{"formula": "stannite-type Cu2HgSnSe4", "expt.": "density = 6.514 g/cm³ (tetragonal, calculated from lattice parameters, X-ray)", "xc": "r²SCAN", "D_calc [g/cm3]": 6.41, "E_hull (compound itself excluded from the hull) [meV atom⁻¹]": -2, "cohesive energy [eV per atom]": 3.04, "N(EF) [per eV per atom]": 0.01}
{"formula": "CaF2·4H2O", "sg": "C2, #5", "xc": "r2SCAN+D3", "D_calc [g/cm3]": 1.85}
{"formula": "Na4IrO4", "sg": "Pmmm, #47", "xc": "r²SCAN", "D_calc [g/cm3]": 4.27, "E_hull (compound itself excluded from the hull) [meV atom⁻¹]": 221, "cohesive energy [eV per atom]": 3.75}
{"formula": "MgNi3B2", "sg": "P6/mmm, #191", "case": "nonmagnetic calculation", "xc": "r²SCAN", "D_calc [g/cm3]": 6.08, "cohesive energy [eV per atom]": 4.98, "N(EF) [per eV per atom]": 0.41}
{"formula": "Zr2Ir", "sg": "I4/mcm, #140", "xc": "r²SCAN", "D_calc [g/cm3]": 10.19, "E_hull (compound itself excluded from the hull) [meV atom⁻¹]": 33, "cohesive energy [eV per atom]": 6.90, "N(EF) [per eV per atom]": 0.97}
{"formula": "Ba3RhO5", "sg": "P4/mmm, #123", "xc": "r²SCAN", "D_calc [g/cm3]": 6.60, "E_hull (compound itself excluded from the hull) [meV atom⁻¹]": 9, "cohesive energy [eV per atom]": 5.15, "N(EF) [per eV per atom]": 0.29}
{"formula": "SiH2IF", "sg": "Cmc21, #36", "xc": "r2SCAN+D4", "D_calc [g/cm3]": 2.70, "E_hull (compound itself excluded from the hull) [meV atom⁻¹]": 43}
{"formula": "NiMn3Fe4O12", "sg": "R32, #155", "xc": "r2SCAN+U", "D_calc [g/cm3]": 5.30, "E_hull (compound itself excluded from the hull) [meV atom⁻¹]": 45}
{"formula": "Hf5Sn2Se12", "sg": "C2/m, #12", "xc": "r2SCAN+rVV10", "D_calc [g/cm3]": 6.43, "E_hull (compound itself excluded from the hull) [meV atom⁻¹]": 65, "cohesive energy [eV per atom]": 5.09}
{"formula": "AgPbF6", "sg": "P-1, #2", "xc": "r²SCAN", "D_calc [g/cm3]": 5.81, "cohesive energy [eV per atom]": 3.15}
{"formula": "Os4Al5", "sg": "I4/mmm, #139", "xc": "r²SCAN", "D_calc [g/cm3]": 12.18, "E_hull (compound itself excluded from the hull) [meV atom⁻¹]": 30, "cohesive energy [eV per atom]": 6.10, "N(EF) [per eV per atom]": 0.51}
{"formula": "NaTaSe2", "sg": "P63/mmc", "xc": "r²SCAN", "D_calc [g/cm3]": 7.45, "E_hull (compound itself excluded from the hull) [meV atom⁻¹]": -10, "cohesive energy [eV per atom]": 4.62}
{"formula": "MnPdCl6", "sg": "P-31c, #163", "xc": "r2SCAN+U+rVV10", "D_calc [g/cm3]": 3.32, "E_hull (compound itself excluded from the hull) [meV atom⁻¹]": -35}
{"formula": "BaSrPdH6", "sg": "Aea2, #41", "xc": "r²SCAN", "D_calc [g/cm3]": 4.75, "cohesive energy [eV per atom]": 3.01}
{"formula": "LaCl2F", "sg": "P63/mmc", "xc": "optB86b-vdW", "D_calc [g/cm3]": 3.99, "E_hull (compound itself excluded from the hull) [meV atom⁻¹]": 34}
{"formula": "La3Ni3SbAs2", "sg": "Cmcm", "xc": "GGA-PBE", "D_calc [g/cm3]": 7.30, "E_hull (compound itself excluded from the hull) [meV atom⁻¹]": 10, "cohesive energy [eV per atom]": 4.96, "N(EF) [per eV per atom]": 0.35}